DFT results

Mn2Nb2O7 (space group C2/m) was studied in PBEsol (remark: not the ground state), where its bulk modulus equals 105 GPa. Within rVV10, ThS3 (space group P21/m) is found to have a bulk modulus of 37 GPa. Within CHGNet 0.3.0 (machine-learned potential), Ni2HfTiO6 (space group R3) is found to have a bulk modulus of 138 GPa. Within MACE-MPA-0 (machine-learned potential), Cd6TeSSe4 (space group Cm) is found to have a bulk modulus of 40 GPa. Ge7Si3 (space group Imm2) was studied in PET-OMat-S (machine-learned potential), where its bulk modulus equals 65 GPa. Within PBE+D3(BJ), BiSbSTe2 (space group R3m) is found to have a bulk modulus of 40 GPa. Within MACE-MPA-0 (machine-learned potential), WGeSi (space group I4mm) is found to have a bulk modulus of 214 GPa. Within PET-OMAD-S+D3(BJ) (machine-learned potential), MoSeTe (space group P63mc) is found to have a bulk modulus of 83 GPa.